Simulation summary

RPBE predicts that Zn2Mg6La(112) (space group P4/mmm) has a N2 adsorption energy (RPBE) of -0.18 eV.